First-principles data

compound	space group	case	method	remark	average P–N bond length (4 bonds of the defect P, 84-site supercell, single k-point) [Å]	average B–N bond length (2 bonds of the defect B, 84-site supercell, single k-point) [Å]
β-Si3N4	P63/m	B on Si's site next to P on Si's site, charge +1, C1 symmetry	HSE06 at r2SCAN's lattice	the defect has a further local mode, which wasn't calculated	1.663	1.562